Compound  Symmetry  System  Theory  Remark  Result  observed
AlBSb2  Amm2  -  r2SCAN+rVV10  doubtful  density of electronic states g(E) within roughly 0.4 eV on either side of the Fermi level 0.301 states/eV per atom  -
WMo2N3  Cmc21  at 10 GPa  GGA-PBEsol  -  density of electronic states g(E) within roughly 0.4 eV on either side of the Fermi level 0.438 states/eV per atom  -
Ti2GeSi3  C222  +0.75% uniaxial strain along [001]  GGA-PBE  doubtful: the average over energy may be far from the value at the Fermi level itself, and can even change the other way  density of electronic states g(E) within roughly 0.4 eV on either side of the Fermi level 0.373 states/eV per atom  -
In4Ga4Se6TeS  Amm2  +1% uniaxial strain along [010]  GGA-PBE  -  density of electronic states g(E) within roughly 0.4 eV on either side of the Fermi level 0.053 states/eV per atom; strain energy per atom 0.192 meV per atom; uniaxial stress (tension positive) 0.278 GPa  -
Ta2VNb3C6  C2/m  -  r²SCAN  -  density of electronic states g(E) within roughly 0.4 eV on either side of the Fermi level 0.368 states/eV per atom  -
Ti3TaCo12  R-3m  -  GGA-PBE  -  density of electronic states g(E) within roughly 0.4 eV on either side of the Fermi level 1.170 states/eV per atom  -
Ba3Mg2Ta3Sb10  Amm2  on the lattice of Ba3Mg2Zr3Sb10  MS2  -  density of electronic states g(E) within roughly 0.4 eV on either side of the Fermi level 0.678 states/eV per atom  -
Ti2TaRh6Pt3  Pmm2  on the lattice of Ti2TaCo6Pt3  DFT-LDA  -  density of electronic states g(E) within roughly 0.4 eV on either side of the Fermi level 0.453 states/eV per atom  -
MoW3Te8  Pm  -  PBE+D3(BJ)  -  density of electronic states g(E) within roughly 0.4 eV on either side of the Fermi level 0.310 states/eV per atom  -
FePd  R-3m  spins ferromagnetic  GGA-PBEsol  -  density of electronic states g(E) within roughly 0.4 eV on either side of the Fermi level 0.926 states/eV per atom; spin polarisation near the Fermi level -63.02 %; largest on-site spin moment 2.854 μ_B  FePd (CuAuI type, P4/mmm): ordered moment 2.85 μB (for Fe)
MoCr3O8  Cmmm  -  GGA-PBE  -  density of electronic states g(E) within roughly 0.4 eV on either side of the Fermi level 0.345 states/eV per atom; spin polarisation near the Fermi level 82.83 %; largest on-site spin moment 2.092 μ_B  -
Hf2Zr3VN6  C2  -  r2SCAN+SOC  -  density of electronic states g(E) within roughly 0.4 eV on either side of the Fermi level 0.361 states/eV per atom  -